Calculated properties

compound	method	remark	shortest bond from adsorbate Al to surface Al [Å]	nearest surface Al distance from adsorbate I [Å]	longest intra-adsorbate Al-I bond length [Å]
AlI₃ on the Al-terminated (100) surface of NiAl	rev-vdW-DF2	some starts fell apart, so it may be short-lived	2.54	2.70	3.00